Relaxed structures from a DFT study of S on P's site at the P core of the 30° Shockley partial in InP (F-43m)

They can include metastable forms and reference structures, such as a clean host or a free molecule. Learned potentials proposed many of the starting structures, and made any amorphous part.

The defect in the dipole's cell (In288P287S, net moment 1 μB), relaxed in r2SCAN:
576
Lattice="22.3452 -20.4671 0.9988 21.172 20.4671 -0.9253 0 0 16.707" pbc="T T T"
P 13.012 9.786 -0.411
In 27.552 7.237 -0.26
P 27.525 9.791 -0.26
In 15.439 10.626 -0.282
In 29.918 10.676 -0.348
P 15.471 13.189 -0.257
P 17.895 6.382 -0.234
P 25.15 6.38 -0.198
In 20.313 7.225 -0.197
P 20.291 9.783 -0.212
In 22.705 10.635 -0.207
P 22.716 13.192 -0.168
In 17.897 14.037 -0.177
In 25.126 14.052 -0.206
P 17.968 16.596 -0.084
P 25.168 16.608 -0.118
In 20.395 17.464 -0.056
In 22.943 0.415 0.02
P 13.322 -0.445 0.057
In 28.001 -2.988 0.232
In 13.484 -2.99 0.255
In 11.138 -6.394 0.446
P 11.097 -3.845 0.418
P 32.972 -3.749 0.368
In 32.95 -6.337 0.48
P 8.739 -7.249 0.615
In 6.401 -2.986 0.726
In 35.415 -2.966 0.834
P 6.585 -0.428 0.888
In 4.2 0.439 0.967
P 42.946 -0.445 1.115
In 40.564 0.428 1.167
P 4.432 2.99 1.243
P 35.655 -0.419 1.26
In 6.884 3.813 1.31
P 6.933 6.376 1.426
In 35.964 3.913 1.503
P 35.98 6.453 1.547
In 9.369 7.193 1.609
P 11.861 2.916 1.725
P 33.548 3.156 1.711
In 31.146 7.308 1.695
P 31.133 9.85 1.724
In 11.799 10.66 1.659
In 14.284 3.808 1.839
P 14.24 6.37 1.758
P 28.765 6.4 1.825
In 16.665 7.218 1.843
P 16.656 9.78 1.817
In 26.315 10.635 1.835
P 19.18 2.973 1.945
In 28.812 3.845 1.881
P 21.526 6.374 1.898
In 23.935 7.226 1.889
P 23.908 9.781 1.879
In 19.077 10.628 1.874
P 19.101 13.189 1.913
P 26.308 13.188 1.876
In 21.518 14.046 1.93
P 31.307 -0.452 2.046
P 26.426 2.971 1.954
In 21.591 3.819 1.962
P 21.583 16.604 2.024
In 24 17.476 1.993
P 16.898 -0.425 2.128
P 24.182 -0.444 2.103
In 19.308 0.421 2.102
In 26.574 0.419 2.071
In 33.546 0.677 2.149
In 21.949 -16.619 2.248
S 9.896 -0.613 2.243
In 12.184 0.413 2.167
P 19.536 -17.481 2.289
P 22.013 -14.061 2.331
In 24.431 -13.211 2.342
P 19.59 -7.236 2.343
In 22.001 -6.393 2.33
P 21.934 -3.838 2.251
In 17.075 -2.976 2.268
In 24.345 -2.996 2.264
In 17.216 -13.181 2.386
P 24.452 -10.652 2.368
P 17.21 -10.632 2.412
In 19.619 -9.789 2.366
In 26.875 -9.815 2.415
P 26.864 -7.252 2.38
In 14.741 -6.383 2.419
P 14.676 -3.828 2.358
P 29.242 -3.84 2.355
In 31.665 -2.982 2.408
In 12.365 -9.765 2.533
P 12.33 -7.209 2.55
In 29.285 -6.405 2.456
P 31.732 -10.694 2.558
P 34.166 -7.227 2.596
In 9.938 -3.102 2.571
In 7.536 -6.426 2.722
In 36.602 -6.414 2.82
P 7.538 -3.877 2.806
P 36.662 -3.849 2.907
In 39.112 -3.019 3.01
In 7.742 0.442 3.026
P 3.027 -0.431 3.074
In 0.627 0.43 3.144
P 39.365 -0.466 3.236
In 37.001 0.407 3.32
P 8.119 2.949 3.422
P 37.118 2.974 3.556
In 34.776 7.295 3.643
P 10.583 6.307 3.729
In 10.585 3.72 3.765
In 32.345 4.011 3.8
P 32.347 6.53 3.788
In 13.001 7.203 3.83
P 13.009 9.78 3.768
In 29.926 10.665 3.83
P 17.889 6.372 3.945
In 27.552 7.245 3.915
P 27.525 9.797 3.916
In 15.434 10.629 3.896
P 15.461 13.197 3.921
P 15.526 2.964 3.961
P 30.018 2.987 3.965
In 17.949 3.814 4.019
In 25.211 3.825 4.034
P 25.152 6.38 3.975
In 20.307 7.219 3.981
P 20.289 9.777 3.965
In 22.702 10.631 3.972
P 22.715 13.189 4.012
In 17.889 14.037 4.003
In 25.125 14.048 3.981
In 30.097 0.423 4.127
P 22.814 2.968 4.057
P 17.954 16.598 4.104
P 25.173 16.607 4.071
In 20.381 17.465 4.12
P 27.734 -0.457 4.196
P 20.568 -0.438 4.176
In 15.672 0.416 4.219
In 22.963 0.416 4.173
P 23.143 -17.478 4.332
In 25.57 -16.624 4.337
P 18.309 -3.837 4.347
In 20.711 -2.989 4.326
In 18.346 -16.618 4.388
P 25.637 -14.064 4.432
In 20.81 -13.206 4.424
P 23.215 -7.245 4.425
In 18.375 -6.39 4.427
P 25.571 -3.851 4.371
In 27.987 -3.003 4.418
P 13.248 -0.439 4.353
P 18.398 -14.06 4.462
In 28.064 -13.223 4.504
P 28.095 -10.657 4.517
P 20.821 -10.648 4.452
In 16.001 -9.789 4.506
In 23.236 -9.803 4.452
P 15.971 -7.24 4.486
In 25.634 -6.41 4.457
In 13.483 -2.988 4.457
P 13.594 -10.631 4.587
In 30.522 -9.812 4.627
P 30.531 -7.235 4.566
P 32.984 -3.756 4.551
In 11.129 -6.379 4.669
In 32.953 -6.346 4.659
P 11.084 -3.808 4.722
P 8.737 -7.255 4.8
In 6.414 -3.011 4.945
In 35.443 -3.001 4.997
P 6.649 -0.455 5.143
In 4.237 0.428 5.181
P 42.903 -0.441 5.279
In 33.544 0.671 5.302
P 35.781 -0.467 5.406
In 40.513 0.43 5.357
P 4.435 2.983 5.427
In 6.877 3.817 5.505
P 6.931 6.38 5.601
In 35.97 3.911 5.654
P 35.978 6.451 5.716
P 33.562 3.134 5.845
In 9.367 7.196 5.79
In 11.798 10.66 5.837
P 11.841 2.878 5.928
P 14.232 6.352 5.94
In 31.137 7.306 5.9
P 31.132 9.843 5.909
In 14.274 3.783 6.027
In 28.797 3.847 6.04
P 28.756 6.399 5.999
In 16.657 7.21 6.021
P 16.651 9.773 5.991
In 26.313 10.625 6.016
P 19.195 2.974 6.117
P 26.414 2.969 6.128
In 21.603 3.821 6.139
P 21.53 6.375 6.074
In 23.939 7.223 6.065
P 23.906 9.777 6.057
In 19.073 10.622 6.05
P 19.096 13.182 6.087
P 26.303 13.176 6.061
In 21.512 14.041 6.106
P 31.426 -0.409 6.192
P 21.57 16.599 6.196
In 23.982 17.473 6.175
P 24.151 -0.45 6.283
P 16.988 -0.441 6.259
In 19.374 0.423 6.253
In 26.534 0.416 6.269
In 21.939 -16.619 6.427
P 21.928 -3.841 6.426
In 17.11 -2.992 6.435
In 24.338 -3.001 6.441
P 19.523 -17.48 6.469
P 22.007 -14.06 6.508
In 24.426 -13.208 6.519
P 24.45 -10.648 6.545
In 19.616 -9.791 6.541
P 19.586 -7.238 6.518
In 21.996 -6.396 6.506
P 14.724 -3.865 6.51
P 29.255 -3.825 6.532
In 12.094 0.382 6.537
In 17.214 -13.184 6.56
P 17.206 -10.634 6.588
In 26.874 -9.811 6.599
P 26.867 -7.246 6.56
In 14.768 -6.415 6.585
In 29.29 -6.393 6.636
In 31.68 -2.948 6.582
P 31.73 -10.693 6.735
In 12.383 -9.834 6.691
P 12.376 -7.295 6.688
P 34.163 -7.229 6.776
In 7.534 -6.45 6.914
In 9.928 -3.105 6.925
In 36.595 -6.406 7.005
P 7.528 -3.908 7.023
P 36.641 -3.839 7.109
In 39.085 -2.998 7.19
P 2.982 -0.433 7.235
In 0.596 0.434 7.294
In 7.67 0.436 7.339
P 39.27 -0.438 7.42
In 36.884 0.469 7.566
P 8.092 2.96 7.612
P 37.09 3.017 7.745
P 9.938 -0.638 7.762
In 34.771 7.266 7.828
P 10.578 6.312 7.907
P 13.008 9.782 7.945
In 10.569 3.727 7.956
In 32.347 3.907 7.966
P 32.356 6.453 7.954
In 12.998 7.205 8.008
In 29.915 10.647 8.014
P 15.563 2.971 8.133
P 29.99 2.999 8.13
P 17.9 6.385 8.12
In 27.55 7.226 8.101
P 20.289 9.782 8.142
P 27.519 9.778 8.096
In 15.434 10.626 8.07
In 22.702 10.63 8.149
P 15.463 13.192 8.094
In 30.155 0.457 8.244
P 22.82 2.966 8.238
In 17.974 3.831 8.191
In 25.219 3.822 8.219
P 25.148 6.375 8.155
In 20.317 7.226 8.157
P 22.705 13.185 8.19
In 17.888 14.038 8.174
In 25.114 14.04 8.161
P 27.773 -0.443 8.345
P 17.95 16.597 8.265
P 25.139 16.592 8.251
In 20.374 17.466 8.293
P 13.533 -0.492 8.449
P 20.567 -0.436 8.367
In 15.866 0.434 8.36
In 22.96 0.414 8.366
P 23.136 -17.476 8.507
In 25.564 -16.619 8.517
P 18.316 -3.841 8.531
P 25.573 -3.845 8.546
In 20.716 -2.988 8.507
In 18.331 -16.612 8.569
P 18.391 -14.054 8.642
P 25.633 -14.061 8.606
In 20.804 -13.203 8.602
P 20.818 -10.645 8.629
In 23.233 -9.8 8.629
P 23.214 -7.242 8.602
In 18.376 -6.395 8.608
In 25.633 -6.404 8.634
In 13.554 -3.046 8.621
In 27.99 -2.99 8.591
In 28.066 -13.236 8.69
P 28.094 -10.666 8.697
In 15.996 -9.802 8.687
P 15.974 -7.251 8.672
P 30.529 -7.236 8.744
P 32.976 -3.751 8.728
P 13.592 -10.656 8.775
In 30.519 -9.813 8.805
In 11.186 -6.572 8.82
In 32.949 -6.337 8.837
P 11.235 -4.063 8.84
P 8.745 -7.283 8.981
In 6.361 -2.994 9.128
In 35.417 -2.933 9.192
P 6.427 -0.445 9.353
P 42.9 -0.44 9.438
In 4.087 0.454 9.382
In 40.518 0.43 9.498
P 35.611 -0.394 9.607
P 4.412 2.996 9.613
In 6.877 3.795 9.71
P 6.929 6.364 9.792
In 35.927 3.896 9.867
P 35.972 6.442 9.909
P 9.999 -0.658 10.014
P 33.523 3.125 10.041
In 9.363 7.194 9.972
In 11.795 10.663 10.014
P 11.903 2.906 10.074
P 14.25 6.377 10.111
In 31.147 7.283 10.055
P 31.138 9.822 10.08
In 14.309 3.815 10.193
P 28.765 6.383 10.181
In 16.671 7.225 10.197
In 23.944 7.227 10.245
P 16.656 9.786 10.169
P 23.912 9.782 10.234
In 19.076 10.631 10.228
In 26.32 10.634 10.192
P 26.318 13.186 10.231
P 31.266 -0.459 10.345
P 19.202 2.978 10.296
P 26.428 2.965 10.312
In 21.608 3.825 10.317
In 28.821 3.828 10.251
P 21.535 6.38 10.252
P 19.089 13.189 10.265
In 21.505 14.043 10.285
In 26.572 0.412 10.433
P 21.55 16.599 10.376
In 23.96 17.47 10.353
P 17.012 -0.435 10.479
P 24.177 -0.445 10.464
In 12.275 0.385 10.472
In 19.392 0.429 10.46
P 19.516 -17.481 10.641
In 21.929 -16.616 10.601
P 21.931 -3.838 10.609
In 17.125 -2.987 10.622
In 24.342 -2.997 10.62
P 22.003 -14.058 10.683
In 17.205 -13.188 10.744
In 24.422 -13.21 10.696
P 24.445 -10.651 10.721
In 19.613 -9.792 10.722
P 26.857 -7.256 10.736
P 19.586 -7.237 10.702
In 21.997 -6.394 10.686
P 14.745 -3.869 10.715
P 29.23 -3.846 10.709
In 33.508 0.659 10.675
P 17.204 -10.636 10.772
In 26.869 -9.818 10.775
In 14.772 -6.418 10.772
In 29.277 -6.407 10.812
In 31.648 -2.963 10.75
P 31.729 -10.693 10.912
In 12.392 -9.856 10.893
P 12.393 -7.325 10.91
In 9.998 -3.117 10.852
P 34.164 -7.225 10.951
In 7.548 -6.418 11.083
In 36.597 -6.405 11.173
P 7.575 -3.874 11.163
P 36.655 -3.842 11.262
In 39.103 -3.011 11.364
P 2.893 -0.438 11.435
In 7.888 0.342 11.369
In 0.528 0.44 11.493
P 39.359 -0.461 11.586
In 36.975 0.378 11.685
P 8.16 2.893 11.773
P 37.097 2.959 11.915
In 34.778 7.283 12.017
In 10.611 3.714 12.113
P 10.592 6.305 12.074
P 32.351 6.516 12.148
P 13.01 9.786 12.12
In 32.38 3.991 12.161
In 13.004 7.21 12.18
In 15.435 10.634 12.248
In 29.928 10.655 12.181
P 15.557 2.976 12.309
P 30.041 2.967 12.322
P 17.901 6.384 12.296
P 25.157 6.377 12.332
In 20.317 7.227 12.334
In 27.559 7.237 12.272
P 20.292 9.784 12.317
P 27.528 9.788 12.271
In 22.705 10.635 12.324
P 15.458 13.2 12.272
In 25.123 14.051 12.327
P 22.821 2.969 12.417
In 17.969 3.827 12.367
In 25.22 3.822 12.394
P 22.714 13.19 12.361
In 17.885 14.04 12.357
P 25.168 16.603 12.408
In 15.763 0.428 12.528
In 22.979 0.417 12.549
In 30.123 0.39 12.475
P 17.944 16.599 12.458
In 20.368 17.466 12.479
P 13.392 -0.45 12.606
P 27.739 -0.456 12.556
P 20.583 -0.433 12.565
P 23.119 -17.472 12.684
In 18.317 -16.624 12.742
In 25.549 -16.612 12.699
P 25.566 -3.851 12.728
P 18.32 -3.835 12.724
In 20.72 -2.985 12.692
P 18.391 -14.063 12.82
P 25.629 -14.054 12.786
In 20.801 -13.207 12.78
P 20.815 -10.648 12.809
In 23.231 -9.803 12.808
P 23.21 -7.245 12.782
In 18.378 -6.388 12.792
In 25.629 -6.408 12.813
In 13.507 -3.003 12.773
In 27.982 -3.001 12.772
In 28.064 -13.232 12.869
P 28.095 -10.663 12.873
In 16.002 -9.79 12.872
P 15.976 -7.241 12.864
P 30.534 -7.232 12.918
P 32.988 -3.737 12.896
P 13.601 -10.644 12.98
In 30.521 -9.81 12.982
In 11.163 -6.443 12.972
In 32.951 -6.325 13.01
P 11.146 -3.91 12.966
P 8.753 -7.269 13.147
In 6.397 -2.966 13.273
In 35.454 -2.98 13.362
P 6.524 -0.419 13.421
In 4.159 0.437 13.488
In 33.592 0.653 13.488
P 42.879 -0.441 13.656
In 40.495 0.427 13.719
P 35.834 -0.475 13.818
P 4.429 2.986 13.771
In 6.9 3.763 13.849
In 35.957 3.905 14.018
P 6.939 6.343 13.951
P 35.984 6.449 14.088
In 9.368 7.187 14.135
P 9.802 -0.577 14.19
P 33.573 3.102 14.216
In 11.796 10.662 14.188
P 11.894 2.915 14.255
P 14.25 6.377 14.286
In 31.146 7.304 14.256
P 16.659 9.786 14.343
P 31.135 9.845 14.267
In 14.296 3.813 14.368
In 28.82 3.837 14.387
P 21.532 6.378 14.428
P 28.765 6.393 14.356
In 16.67 7.225 14.371
In 23.941 7.227 14.418
P 23.911 9.781 14.409
In 19.08 10.63 14.403
In 26.318 10.635 14.365
P 19.101 13.188 14.439
P 26.314 13.186 14.403
P 19.192 2.977 14.475
P 26.428 2.969 14.488
In 21.601 3.822 14.494
In 21.517 14.046 14.457
P 21.577 16.603 14.546
In 23.992 17.475 14.513
P 16.953 -0.428 14.644
P 31.479 -0.385 14.553
In 12.061 0.366 14.647
In 19.349 0.426 14.63
In 26.558 0.416 14.636
P 24.167 -0.445 14.66
P 19.512 -17.481 14.819
In 21.926 -16.616 14.781
P 21.93 -3.838 14.794
In 17.093 -2.979 14.797
In 24.341 -2.997 14.802
P 22.004 -14.058 14.862
In 17.215 -13.181 14.92
In 24.423 -13.205 14.875
P 24.45 -10.646 14.898
In 19.617 -9.788 14.902
In 26.875 -9.808 14.95
P 19.586 -7.234 14.885
P 26.87 -7.244 14.911
In 14.754 -6.389 14.947
In 21.997 -6.393 14.867
P 14.7 -3.837 14.879
P 29.261 -3.824 14.881
In 31.678 -2.917 14.919
P 17.208 -10.63 14.955
In 29.292 -6.39 14.985
In 9.923 -2.942 15.029
P 31.731 -10.699 15.086
In 12.376 -9.796 15.067
P 12.357 -7.251 15.07
P 34.162 -7.225 15.126
In 7.543 -6.416 15.244
P 7.559 -3.879 15.326
In 36.598 -6.413 15.361
P 36.65 -3.851 15.465
In 7.903 0.373 15.533
In 39.091 -2.999 15.554
P 2.984 -0.432 15.587
In 0.602 0.435 15.66
P 39.311 -0.445 15.812
In 36.933 0.464 15.919
P 8.129 2.924 15.963
P 37.106 3.013 16.1
In 34.769 7.295 16.184
In 10.579 3.729 16.265
In 32.369 3.909 16.3
P 10.589 6.315 16.254
P 32.364 6.458 16.319
In 13.004 7.21 16.353
P 15.541 2.974 16.487
P 30.01 3.004 16.493
In 17.956 3.824 16.545
In 30.203 0.462 16.589
P 22.815 2.968 16.594
In 25.217 3.825 16.568
P 20.542 -0.433 16.74
P 27.815 -0.437 16.716
In 15.713 0.425 16.707
P 23.139 -17.474 16.854
In 18.342 -16.612 16.926
In 25.569 -16.619 16.859
P 18.296 -3.829 16.897
P 25.584 -3.841 16.902
In 20.701 -2.985 16.867
P 18.401 -14.055 16.997
P 25.637 -14.06 16.958
In 20.811 -13.203 16.959
In 28.072 -13.238 17.026
P 28.097 -10.668 17.044
P 20.825 -10.645 16.985
In 15.992 -9.782 17.045
In 23.239 -9.799 16.985
P 15.958 -7.229 17.036
P 23.222 -7.241 16.957
In 18.365 -6.384 16.968
In 25.64 -6.4 16.987
P 13.583 -10.621 17.149
P 30.532 -7.237 17.094
In 30.522 -9.815 17.154
